formula & system & method & remark & result \\
\hline
bare Mo(110) surface & Cl atom (bonded to B, and to Mo of the surface; one of 3 alike) of intact adsorbed BCl3, adsorbate coverage of 0.89 per nm² & RPBE ΔSCF on r2SCAN+rVV10 geometries & its lab check passed, but had no case like this; at best metastable, as a reacted form is lower & Cl 2p3/2 core-level binding energy relative to E$_F$ (calibrated against one experimental peak) 199.74 eV \\
atomic O adsorbed on Ir(111) precovered with 7.4 O per nm² & 1.61 nm² cell & RPBE//rev-vdW-DF2 & the same calculation in rev-vdW-DF2 missed its lab check on clean surfaces; the clean surface's cell may differ in width & adsorption energy difference from the bare surface (positive if weaker) 0.74 eV \\
rhombohedral perovskite lanthanum aluminate & V$_\text{O}$-V$_\text{Al}$ associate, ground-state configuration in each charge state & DD-r2SCAN & not checked against measurements & (−1/−2) thermodynamic transition level above the valence band edge 4.74 eV \\
bare Cu(111) & surface Cu atom (bonded to 9 Cu, and to Cl of the adsorbate; level with the adsorbate-free surface's top heavy atom; one of 3 alike) beside reacted SiHCl3 (split into Cl2HSi (on Cu) and Cl (on Cu)), coverage 1.14 per nm² & r2SCAN ΔSCF on r2SCAN+rVV10 geometries & its lab check passed, but had no case like this; other products may be lower & Cu 2p3/2 core-level binding energy relative to E$_F$ (calibrated against one experimental peak) 932.56 eV; ΔE$_B$(Cu 2p3/2) relative to the substrate line -0.24 eV; ΔBE_initial(Cu 2p3/2) vs. substrate peak -0.34 eV; Cu 2p3/2 XPS shift due to final-state effects, measured from the substrate's own peak 0.10 eV \\
gas-phase reaction Pt(PF3)4 → Pt(PF3)3 + PF3 & - & a collision-limit estimate on ωB97M-V//PBE0-D3(BJ) & not checked against measurements & upper limit of log10 k∞ (k∞ in s⁻¹) at 200 °C 8.5; upper limit of log10 k∞ (k∞ in s⁻¹) at 300 °C 10.7; upper limit of log10 k∞ (k∞ in s⁻¹) at 400 °C 12.3 \\
SiF(OSiH$_3$)$_3$ + NH$_3$ → HF + Si(NH$_2$)(OSiH$_3$)$_3$ (in water) & undissociated species, c = 1 mol/L, pure H2O as implicit solvent only & PBE0-D3(BJ)/SMD//B3LYP-D4 & checked against only a few measurements; the continuum hydrates HF too weakly & free energy of reaction ΔG$_r$ (T = 25 °C) 72.3 kJ/mol \\
B2 TiRu & r2SCAN-relaxed structure & LAK + Boltzmann transport with a constant mean free path & the same calculation in r2SCAN missed its lab check & weak-field ordinary Hall coefficient at 295 K 2.46 ×10⁻¹⁰ m³/C \\
OH-functionalized amorphous SiO$_2$ at 4.1 OH/nm² & etch step (*O)3SiF + ClF3(g) → (*O)2SiF2 + *OClF2 (ClF3 breaking the Si-O back bond), attack on the 1.63 Å bond of the Si with pre-reaction bonds to F (1.59 Å) and O (1.60, 1.61, 1.63 Å), in a cell of 1.45 nm² & r2SCAN+rVV10 & one patch of a glass that a learned potential made; one site of one small amorphous model; the reference surface relaxed to a lower form; the surface is metastable, as it has a lower form; charges from the smooth valence density & net charge of the gas-derived atoms from Bader analysis of the adsorbed product state -0.53 e \\